Computed values

Within GGA-PBEsol, the neutral point defect V_Se (next to 3 W) in NbWS₂Se₂ in P3m1 (24-site supercell) is found to have a density of electronic states g(E) within roughly 0.4 eV on either side of the Fermi level of 0.447 states/eV per atom.
Within LAK, AgCuAl in P3m1 (remark: doubtful: the k-mesh, or the interpolation on it, may be too coarse) is found to have a density of electronic states g(E) within roughly 0.4 eV on either side of the Fermi level of 0.279 states/eV per atom.
Sn2S2SeTe in P1 was studied in r²SCAN (remark: doubtful: the average over energy may be far from the value at the Fermi level itself, and can even change the other way), where its density of electronic states g(E) within roughly 0.4 eV on either side of the Fermi level equals 0.102 states/eV per atom.
Within GGA-PBE, CoWP in Pnma is found to have a density of electronic states g(E) within roughly 0.4 eV on either side of the Fermi level of 0.629 states/eV per atom.
Within PBE+D3(BJ), a neutral Se interstitial in Pt2S2SeTe in Pm (24-atom cell) (remark: doubtful: the k-mesh, or the interpolation on it, may be too coarse) is found to have a density of electronic states g(E) within roughly 0.4 eV on either side of the Fermi level of 0.289 states/eV per atom.
Within r²SCAN, Si4Ge3C in P-43m is found to have a density of electronic states g(E) within roughly 0.4 eV on either side of the Fermi level of 0.061 states/eV per atom.
Ge substituting for Al (site 2 of 4) in Ru5Cu2Al7 in P4/mmm (7.14% Ge) was studied in GGA-PBEsol, where its density of electronic states g(E) within roughly 0.4 eV on either side of the Fermi level equals 0.464 states/eV per atom.
The neutral point defect Mgᵢ in MgAl₂ in P3̄m1 (24-site supercell) was studied in GGA-PBEsol, where its density of electronic states g(E) within roughly 0.4 eV on either side of the Fermi level equals 0.397 states/eV per atom.